DFT results

[HSE06] monoclinic ZrO2 (P21/c), complex formed by a C dopant on an O site and a Ge dopant on a Zr site, lowest formation energy configuration for each q (remark: not checked against measurements): shift of the defect formation energy on -1.5% hydrostatic volume change, q = +4, Fermi level pinned at the valence band maximum = 106 meV, shift of the defect formation energy on +1.5% hydrostatic volume change, q = +4, Fermi level pinned at the valence band maximum = -198 meV, E_form(ε_biax = -2%) − E_form(ε_biax = 0), (001) plane, q = +4, E_F = E_V = -130 meV, E_form(ε_biax = +2%) − E_form(ε_biax = 0), (001) plane, q = +4, E_F = E_V = -224 meV, ΔE^f (q = +4, E_F = E_v, σ ∥ [100], ε = -1%) = -31 meV, ΔE^f (q = +4, E_F = E_v, σ ∥ [100], ε = +1%) = 0 meV
[HSE06] GaN, complex formed by a Li dopant on a Ga site and an interstitial H atom, lowest formation energy configuration for each q (remark: not checked against measurements): formation energy relative to the unstrained crystal at -1.5% hydrostatic volume strain, defect charge 0 = 88 meV, formation energy relative to the unstrained crystal at +1.5% hydrostatic volume strain, defect charge 0 = -96 meV, formation energy at -2% (001) biaxial strain relative to the unstrained crystal, q = 0 = 131 meV, formation energy at +2% (001) biaxial strain relative to the unstrained crystal, q = 0 = -201 meV, formation energy at -1% strain under [100] uniaxial stress relative to the unstrained crystal, charge state 0, energetically most favourable orientation = 10 meV, formation energy at +1% strain under [100] uniaxial stress relative to the unstrained crystal, charge state 0, energetically most favourable orientation = -53 meV
[HSE06] diamond cubic Si (Fd-3m), In on Si's site next to Te on Si's site, in its lowest form at each charge: formation energy relative to the unstrained crystal at -1.5% hydrostatic volume strain, defect charge 0 = 207 meV, formation energy relative to the unstrained crystal at +1.5% hydrostatic volume strain, defect charge 0 = -204 meV, formation energy at -1% strain under [110] uniaxial stress relative to the unstrained crystal, charge state 0, energetically most favourable orientation = 53 meV, formation energy at +1% strain under [110] uniaxial stress relative to the unstrained crystal, charge state 0, energetically most favourable orientation = -120 meV
[PBEsol] rock-salt TiC, Mg dopant on a Ti site (remark: not checked against measurements): change in defect formation energy at -1.5% volumetric strain under hydrostatic deformation = 66 meV, change in defect formation energy at +1.5% volumetric strain under hydrostatic deformation = -68 meV, change in defect formation energy at -2% biaxial strain in the (001) plane = 123 meV, change in defect formation energy at +2% biaxial strain in the (001) plane = -151 meV, ΔE^f (σ ∥ [100], ε = -1%) = 27 meV, ΔE^f (σ ∥ [100], ε = +1%) = -30 meV